DFT results

ZrC$_5$H$_5$Br$_3$ [P$\bar{1}$]
functional: r2SCAN+rVV10
C–H nearest-neighbor distance: 1.08 angstrom
Zr–C nearest-neighbor distance: 2.49 angstrom
Zr–Br nearest-neighbor distance: 2.60 angstrom

AmBiSr$_2$O$_6$ [P2$_1$/c]
functional: DFT-r2SCAN
Am–O nearest-neighbor distance: 2.14 angstrom
Bi–O nearest-neighbor distance: 2.31 angstrom
Sr–O nearest-neighbor distance: 2.50 angstrom

CaRa$_4$Cl$_{10}$ [I4/m]
functional: r2SCAN+rVV10
Ca–Cl nearest-neighbor distance: 2.98 angstrom
Ra–Cl nearest-neighbor distance: 3.20 angstrom

VTlRb$_2$Se$_4$ [I$\bar{4}$2m]
functional: r2SCAN+rVV10
V–Se nearest-neighbor distance: 2.29 angstrom
Tl–Se nearest-neighbor distance: 3.05 angstrom
Rb–Se nearest-neighbor distance: 3.36 angstrom

Fr2Pd3US6 [Fmmm]
functional: r2SCAN+rVV10
Pd–S nearest-neighbor distance: 2.35 angstrom
U–S nearest-neighbor distance: 2.72 angstrom
Fr–S nearest-neighbor distance: 3.45 angstrom

EuK$_2$Br$_4$ [Pbam]
functional: r2SCAN+rVV10
Eu–Br nearest-neighbor distance: 2.97 angstrom
K–Br nearest-neighbor distance: 3.24 angstrom

Hf$_4$C$_2$AsS [P$\bar{6}$m2]
functional: DFT-r2SCAN
Hf–C nearest-neighbor distance: 2.30 angstrom
Hf–S nearest-neighbor distance: 2.67 angstrom
Hf–As nearest-neighbor distance: 2.72 angstrom

AlMn$_2$TiC$_2$ [P6$_3$/mmc]
functional: DFT-r2SCAN
Mn–C nearest-neighbor distance: 1.94 angstrom
Ti–C nearest-neighbor distance: 2.16 angstrom
Mn–Al nearest-neighbor distance: 2.71 angstrom